PbHgSe$_{2}$ (space group P$\bar{4}$m2, tetragonal) by DFT-PBE => volume per atom 36 Å³ per atom
Sr$_{2}$ZrSnO$_{6}$ (space group P4/m, tetragonal) by DFT-PBEsol => volume per atom 14 Å³ per atom